At the r²SCAN+rVV10 level, Be(0001) on KBr(001) (rock salt structure) shows a separation between the metal and substrate slabs of 3.44 Å.